Calculated properties

1. chalcopyrite AgInSe₂ (space group I4̄2d): DFT-LDA calculated band gap 0.00 eV [experiment: band gap 1.24 eV (chalcopyrite, direct)]
2. GeSi₂O₆ (space group C2): DFT (PBEsol) calculated band gap 4.51 eV
3. pyrite-type ZnSe₂ (space group Pa3̄): DFT (PBEsol) calculated band gap 0.68 eV
4. high-temperature clinoenstatite (MgSiO₃) (space group C2/c), (001)-plane biaxial strain: -0.75%: HSE06@PBE calculated band gap 6.36 eV [experiment: unstrained MgSiO3 (enstatite, Pbca): band gap 8.8 eV (300 K, normal-incidence specular reflectance)]
5. HfNi4Sn (space group F-43m), +1% biaxial strain in the (001) plane: r2SCAN meta-GGA calculated band gap 0.00 eV
6. cubic HfO₂: GW (G₀W₀@PBEsol) calculated band gap 5.35 eV [experiment: HfO2 (monoclinic, P21/c): band gap 6.0 eV (approximate)]
7. ZrPdSn (space group F-43m), +1.5% biaxial strain in the (111) plane: GW (G₀W₀@PBE) calculated band gap 0.54 eV
8. B2 CoAl, external pressure of 15 GPa: DFT (PBE) calculated band gap 0.00 eV [experiment: CoAl (Pm-3m) at ambient pressure: band gap 0 eV (metallic, no gap)]